{"compound": "MgTe", "space_group": "F-43m, No. 216", "system": "-3% uniaxial strain along [111]", "method": "HSE06+BSE", "reflectance (589 nm) [%]": 21.84, "589 nm refractive index": 2.755}
{"compound": "CaRh₃Ga₂", "space_group": "P6/mmm, No. 191", "method": "r2SCAN+SOC", "atomic volume [Å³/atom]": 17}
{"compound": "ZnAl₂O₄ spinel", "space_group": "Fd-3m, No. 227", "system": "+1.5% shear strain between [001] and [110]", "method": "rigid-ion Morse (force field)", "strain energy per atom [meV per atom]": 0.840, "shear stress τ [GPa]": 1.919}
{"compound": "Pd₃Co₂", "space_group": "Cmmm, No. 65", "system": "spins parallel", "method": "PBEsol", "magnetic moment per atom [μB per atom]": 0.9}
{"compound": "Ge₂SnSi₃C₆", "space_group": "P1, No. 1", "method": "HSEsol", "computed direct band gap [eV]": 1.928}
{"compound": "Mn₂FeSi", "space_group": "F-43m, No. 216", "method": "WC", "remark": "doubtful", "atomic volume [Å³/atom]": 11}
{"compound": "MgSe", "space_group": "I-43m, No. 217", "method": "HSE06", "computed band gap E_g [eV]": 3.7, "expt.": "MgSe (zinc blende, F-43m): band gap = 4.05 eV (300 K)"}
{"compound": "V₃NP", "space_group": "I4/mcm, No. 140", "method": "PBEsol", "remark": "doubtful: the cell is unstable against strain in DFT", "elastic stiffness c11 [GPa]": 444.8, "elastic stiffness c12 [GPa]": 153.3, "elastic stiffness c13 [GPa]": 148.1, "elastic stiffness c33 [GPa]": 479.9, "elastic stiffness c44 [GPa]": -16.25}
{"compound": "PdLi₆", "space_group": "R-3m, No. 166", "method": "PBEsol", "computed band gap E_g [eV]": 0.0}
{"compound": "Mn₂SiSe₄", "space_group": "I-42m, No. 121", "method": "LDA", "E_form [eV/atom]": -0.3}
{"compound": "Mg₆O₅Se", "space_group": "C2/m, No. 12", "method": "LDA", "remark": "doubtful: it includes the strain energy of another functional's geometry", "E_form [eV/atom]": -2.5}
{"compound": "SrCa3Au4", "space_group": "P3m1", "method": "BLYP", "near-Fermi-level density of states (DOS, window half-width ≈ 0.2 eV) [states/eV per atom]": 0.462}
{"compound": "Sc₂In₃YSb₆", "space_group": "P3m1, No. 156", "method": "MACE-MPA-0 (machine-learned potential)", "G_H [GPa]": 20.38, "VRH-averaged elastic modulus E [GPa]": 53.93, "elastic stiffness c11 [GPa]": 77.07, "elastic stiffness c12 [GPa]": 30.88, "elastic stiffness c13 [GPa]": 42.43, "elastic stiffness c33 [GPa]": 72.58}
{"compound": "WAs", "space_group": "Pnma, No. 62", "method": "HSE12", "computed band gap E_g [eV]": 0.0}
{"compound": "TaMn4Au", "space_group": "F-43m", "method": "MACE-MPA-0 (machine-learned potential)", "lowest Γ-point phonon frequency excluding acoustic modes (imaginary reported as negative) [cm-1]": 63.81}
{"compound": "Sc₆As₄TeS", "space_group": "C2/m, No. 12", "system": "+2% uniaxial strain along [001], other dimensions held", "method": "HSE06", "computed band gap E_g [eV]": 0.0}
{"compound": "delafossite PdCoO₂", "space_group": "R-3m, No. 166", "method": "RPA@r2SCAN", "E_form [eV/atom]": -1.0}
{"compound": "HfRh₄In₂Si", "space_group": "P4/mmm, No. 123", "system": "+2% biaxial strain in the (001) plane", "method": "HSEsol", "near-Fermi-level density of states (DOS, window half-width ≈ 0.2 eV) [states/eV per atom]": 0.415, "average of the two in-plane principal stresses (tension taken as positive) [GPa]": 5.110}
{"compound": "TaRu₃", "space_group": "Pm-3m, No. 221", "system": "on the lattice of VRu3", "method": "r2SCAN", "average nearest-neighbour interatomic distance [angstrom]": 2.669, "average Ta-site bond length (12 nearest neighbors) [angstrom]": 2.669}
{"compound": "C₂H₅N₃O₃", "space_group": "Cc, No. 9", "system": "at 1 GPa", "method": "HISS", "computed band gap E_g [eV]": 5.2}
{"compound": "Cd₅Se₃Te₂", "space_group": "R-3m, No. 166", "method": "r2SCAN", "atomic volume [Å³/atom]": 25}
{"compound": "Y₂Si₂O₇", "space_group": "Fd-3m, No. 227", "method": "r2SCAN", "conduction-band effective mass [m0]": 1.31}
{"compound": "Nb₃WAl₂B₂", "space_group": "P3m1, No. 156", "method": "TPSS", "E_form [eV/atom]": -0.4}
{"compound": "Ga₅NPAs₃", "space_group": "Imm2, No. 44", "method": "HSE06", "atomic volume [Å³/atom]": 20}